DFT results

crystal  system  functional  result
gaseous AlFI2  name: fluorodiiodoaluminium  ωB97X-D3(BJ)  internuclear separation R(Al–F) 1.643 Å; Al–I distance (center to ligand) 2.419 Å; angle F-Al-I 119 deg; bond angle ∠(I–Al–I) 123 deg
gaseous AlFBr⁺  singlet, cation of: bromofluoroaluminium  ωB97X-D3(BJ)  internuclear separation R(Al–F) 1.598 Å; internuclear separation R(Al–Br) 2.131 Å; angle Br-Al-F 180 deg
gaseous AlF  name: aluminium monofluoride  ωB97X-D3(BJ)  internuclear separation R(Al–F) 1.670 Å
an intermediate of the gas-phase ligand exchange ZrF4 + AlH3 → ZrHF3 + AlH2F  singlet, with both the old and the new bonds  ωB97X-D3(BJ)  separation of the aluminum and fluorine atoms between which the reaction forms a bond 1.81 Å; Mayer bond order of the Al–F bond formed in the reaction 0.60
intermediate minimum on the potential energy surface for the gas-phase ligand exchange MoF5 + Al(CH3)3 → Mo(CH3)F4 + Al(CH3)2F  doublet, with both the old and the new bonds, off the path  ωB97X-D3(BJ)  separation of the aluminum and fluorine atoms between which the reaction forms a bond 1.73 Å; Mayer bond order of the Al–F bond formed in the reaction 0.72
product complex for the gas-phase ligand-exchange reaction ZrF4 + AlCl3 → ZrClF3 + AlCl2F  multiplicity = 1  ωB97X-D3(BJ)  separation of the aluminum and fluorine atoms between which the reaction forms a bond 1.78 Å; Mayer bond order of the Al–F bond formed in the reaction 0.68
product complex for the gas-phase ligand-exchange reaction MoO2F2 + AlCl3 → MoO2ClF + AlCl2F  multiplicity = 1  ωB97X-D3(BJ)  separation of the aluminum and fluorine atoms between which the reaction forms a bond 1.73 Å; Mayer bond order of the Al–F bond formed in the reaction 0.78
product complex for the gas-phase ligand-exchange reaction MoOF4 + AlH(CH3)2 → MoH(O)F3 + Al(CH3)2F  multiplicity = 1  ωB97X-D3(BJ)  separation of the aluminum and fluorine atoms between which the reaction forms a bond 1.66 Å; Mayer bond order of the Al–F bond formed in the reaction 1.09
an intermediate of the gas-phase ligand exchange MoO2F2 + AlH3 → MoH(O)2F + AlH2F  singlet, with both the old and the new bonds  ωB97X-D3(BJ)  separation of the aluminum and fluorine atoms between which the reaction forms a bond 1.78 Å; Mayer bond order of the Al–F bond formed in the reaction 0.64
intermediate minimum on the potential energy surface for the gas-phase ligand exchange MoO2F2 + AlI3 → MoO2FI + AlFI2  singlet state, old and new bonds both present  ωB97X-D3(BJ)  separation of the aluminum and fluorine atoms between which the reaction forms a bond 1.74 Å; Mayer bond order of the Al–F bond formed in the reaction 0.74
the reactant complex of the gas-phase ligand exchange RuOF4 + AlH3 → RuH(O)F3 + AlH2F  singlet  ωB97X-D3(BJ)  separation of the aluminum and fluorine atoms between which the reaction forms a bond 1.99 Å; Mayer bond order of the Al–F bond formed in the reaction 0.30
transition structure for formation of AlF2I and SiH2FI via gas-phase ligand exchange of AlF3 with SiH2I2  on the singlet potential energy surface  ωB97X-D3(BJ)  length of the breaking Al–F bond 1.80 Å; MBO(Al–F) for the breaking bond 0.62; length of the breaking Si–I bond 2.79 Å; MBO(Si–I) for the breaking bond 0.61; Al-I distance (forming bond) 2.53 Å; Mayer bond order of the developing aluminum–iodine bond 0.80
gas-phase silyl group transfer between AlF3 and SiH2Cl2 producing Al(SiHCl2)F2 and HF  -  ωB97X-D3(BJ)  length of the reacting Al–F bond in the first reactant 1.64 Å; Mayer bond order (MBO) of the reactive Al–F bond in the first reactant 1.15; Al partial charge in the first reactant (Hirshfeld scheme) 0.86 e; d(H–Si) of the reacting bond in the second reactant 1.47 Å; MBO of the reacting H–Si bond in reactant 2 0.94
first transition state in the aqueous cleavage of the Al-F bond of [AlF(H2O)4-F]⁺ by F⁻  3 further explicit waters, etchant at 1 mol/L, a path on which the metal first binds the new group; at this point: Al-F forms  B3LYP-D4/C-PCM  r(Al–F_leaving) 1.721 Å; abs(ν_imag) 116 cm-1; Al-F distance (forming bond) 2.786 Å; angle of the bond being formed to the leaving-group bond 177 deg
product complex for the gas-phase ligand-exchange reaction RuOF4 + Al(CH3)3 → RuO(CH3)F3 + Al(CH3)2F  multiplicity = 1  ωB97X-D3(BJ)  separation of the aluminum and fluorine atoms between which the reaction forms a bond 1.78 Å; Mayer bond order of the Al–F bond formed in the reaction 0.63
protonolysis channel of the gas-phase AlF3 + HN(CH3)2 reaction leading to Al(N(CH3)2)F2 + HF  -  ωB97X-D3(BJ)  length of the reacting Al–F bond in the first reactant 1.64 Å; Mayer bond order (MBO) of the reactive Al–F bond in the first reactant 1.15; Al partial charge in the first reactant (Hirshfeld scheme) 0.86 e; d(H–N) of the reacting bond in the second reactant 1.01 Å; MBO of the reacting H–N bond in reactant 2 0.98
an intermediate of the gas-phase ligand exchange MoF6 + AlCl3 → MoClF5 + AlCl2F  singlet, with both the old and the new bonds  ωB97X-D3(BJ)  separation of the aluminum and fluorine atoms between which the reaction forms a bond 1.77 Å; Mayer bond order of the Al–F bond formed in the reaction 0.64
transition structure for formation of MoF5I and AlFI2 via gas-phase ligand exchange of MoF6 with AlI3  step 2 of 2 on the singlet surface  ωB97X-V  separation of the aluminum and fluorine atoms between which the reaction forms a bond 1.66 Å; Mayer bond order of the Al–F bond formed in the reaction 1.05
the transition state of the gas-phase ligand exchange WF6 + Al(CH3)2Cl → WClF5 + Al(CH3)2F  singlet path, step 2 of 2  ωB97X-V  separation of the aluminum and fluorine atoms between which the reaction forms a bond 1.71 Å; Mayer bond order of the Al–F bond formed in the reaction 0.86
homogeneous gas reaction in which MoF6 and Al(C2H5)3 swap ligands to yield Mo(C2H5)F5 and Al(C2H5)2F  -  ωB97X-D3(BJ)  length of the new aluminum–fluorine bond in the second reaction product 1.67 Å; MBO(Al–F) for the new bond in the second product 1.06; Hirshfeld charge on Al in the second product 0.63 e
AlF2···HF product complex formed by gas-phase abstraction from AlF3 by atomic hydrogen  spin-1/2 state  ωB97X-D3(BJ)  aluminum–fluorine distance for the bond that the reaction cleaves 2.12 Å; Mayer bond order of the Al–F bond broken in the reaction 0.31; separation of the hydrogen and fluorine atoms between which the reaction forms a bond 0.95 Å; Mayer bond order of the H–F bond formed in the reaction 0.88
an intermediate of the gas-phase ligand exchange TiF4 + AlCl3 → TiClF3 + AlCl2F  singlet, with both the old and the new bonds  ωB97X-D3(BJ)  separation of the aluminum and fluorine atoms between which the reaction forms a bond 1.75 Å; Mayer bond order of the Al–F bond formed in the reaction 0.74
gaseous AlFCl⁺  singlet, cation of: chlorofluoroaluminium  ωB97X-D3(BJ)  internuclear separation R(Al–F) 1.596 Å; internuclear separation R(Al–Cl) 1.987 Å; angle Cl-Al-F 180 deg
intermediate minimum on the potential energy surface for the gas-phase ligand exchange MoF5 + AlCl3 → MoClF4 + AlCl2F  doublet, with both the old and the new bonds  ωB97X-V  separation of the aluminum and fluorine atoms between which the reaction forms a bond 1.78 Å; Mayer bond order of the Al–F bond formed in the reaction 0.64